Crystal  Space group  System  Theory  Result
AgAuCdGeTe4  I-4  -  GGA-PBEsol  lowest Γ-point phonon frequency excluding acoustic modes (imaginary reported as negative) 21.25 1/cm
hexagonal BaLaZn4  P6/mmm, No. 191  -  AM05  lowest Γ-point phonon frequency excluding acoustic modes (imaginary reported as negative) 59.61 1/cm
cubic Cs3TeO4F  P-43m, No. 215  +3% equibiaxial strain in (111)  r²SCAN  lowest Γ-point phonon frequency excluding acoustic modes (imaginary reported as negative) 30.39 1/cm; ε_∞ (isotropic average) 2.407; zero-frequency electronic refractive index (directional average) 1.552; linear birefringence (e-ray index minus o-ray index) 0.002
cubic LiTiPtTl  F-43m, No. 216  -  MACE-MPA-0 (machine-learned potential)  lowest Γ-point phonon frequency excluding acoustic modes (imaginary reported as negative) 136.3 1/cm
rhombohedral FrCoF6  R-3, No. 148  using the FrRhF6 cell parameters  r²SCAN  lowest Γ-point phonon frequency excluding acoustic modes (imaginary reported as negative) -126.1 1/cm
hexagonal titanium(II) sulfide (TiS)  P-6m2, No. 187  [1-100], [0001] shear strain component = +2.25%  GFN1-xTB (tight binding)  lowest Γ-point phonon frequency excluding acoustic modes (imaginary reported as negative) 236.8 1/cm
orthorhombic SnSi3  Pmmn, No. 59  -2.25% equibiaxial strain in (010)  HSE06  lowest Γ-point phonon frequency excluding acoustic modes (imaginary reported as negative) 74.74 1/cm
orthorhombic W2RuAl  Cmmm, No. 65  -  PET-OMAD-S (machine-learned potential)  lowest Γ-point phonon frequency excluding acoustic modes (imaginary reported as negative) -35.62 1/cm
hexagonal ZrSSe  P63mc, No. 186  -  r²SCAN+D3(BJ)  lowest Γ-point phonon frequency excluding acoustic modes (imaginary reported as negative) 21.48 1/cm
tetragonal diindium pentatelluride (In2Te5)  I4/m, No. 87  -1.5% equibiaxial strain in (001)  GGA-PBEsol  lowest Γ-point phonon frequency excluding acoustic modes (imaginary reported as negative) 38.23 1/cm
orthorhombic TaW2Ge6  C222, No. 21  -  PET-OMat-S (machine-learned potential)  lowest Γ-point phonon frequency excluding acoustic modes (imaginary reported as negative) 101.5 1/cm
trigonal Al4AsP3  P3m1, No. 156  -  LDA  lowest Γ-point phonon frequency excluding acoustic modes (imaginary reported as negative) 68.63 1/cm
tetragonal TaPt6Al  P4/mmm, No. 123  -  PET-OMat-S (machine-learned potential)  lowest Γ-point phonon frequency excluding acoustic modes (imaginary reported as negative) 82.13 1/cm
anti-ThCr2Si2-type La2BiO2  -  -0.8% equibiaxial strain in (001)  SevenNet-l3i5 (machine-learned potential)  lowest Γ-point phonon frequency excluding acoustic modes (imaginary reported as negative) 54.24 1/cm
tetragonal plumbic chloride (PbCl4)  I-42m, No. 121  -  PET-OMat-S+D3(BJ) (machine-learned potential)  lowest Γ-point phonon frequency excluding acoustic modes (imaginary reported as negative) 47.82 1/cm
tetragonal CoInSn4  P4/mmm, No. 123  -  PET-OMat-S (machine-learned potential)  lowest Γ-point phonon frequency excluding acoustic modes (imaginary reported as negative) 12.96 1/cm
orthorhombic AlB2N3  Imm2, No. 44  -1% axial strain in the [010] direction  GGA-PBEsol  lowest Γ-point phonon frequency excluding acoustic modes (imaginary reported as negative) 347.7 1/cm; lattice thermal conductivity at 300 K, averaged over x, y and z 155.6 W/m·K; isotropic average of the lattice thermal conductivity tensor at 300 K in the absence of isotopic disorder 165.0 W/m·K
triclinic SnPb2O4  P1, No. 1  (001)-plane biaxial strain: +4.5%, cell clamped out of plane  r²SCAN+rVV10  lowest Γ-point phonon frequency excluding acoustic modes (imaginary reported as negative) 48.75 1/cm
tetragonal TaIr  P4/mmm, No. 123  +1.5% axial strain in the [100] direction  r²SCAN  lowest Γ-point phonon frequency excluding acoustic modes (imaginary reported as negative) 121.2 1/cm
tetragonal CaNiPN  P4/nmm, No. 129  -  MACE-MPA-0 (machine-learned potential)  lowest Γ-point phonon frequency excluding acoustic modes (imaginary reported as negative) 136.6 1/cm
Ta3Au2  I4/mmm  -  GGA-PBEsol  lowest Γ-point phonon frequency excluding acoustic modes (imaginary reported as negative) 95.73 1/cm
SrCu2  I41/amd  -  PET-MAD-S 1.6 (machine-learned potential)  lowest Γ-point phonon frequency excluding acoustic modes (imaginary reported as negative) 90.68 1/cm
rhombohedral LaNiCuGa  R3m, No. 160  +1.5% axial strain in the [1-100] direction  MACE-MPA-0 (machine-learned potential)  lowest Γ-point phonon frequency excluding acoustic modes (imaginary reported as negative) 71.65 1/cm
trigonal WTi2SiC4  P3m1, No. 156  -  r²SCAN  lowest Γ-point phonon frequency excluding acoustic modes (imaginary reported as negative) 94.85 1/cm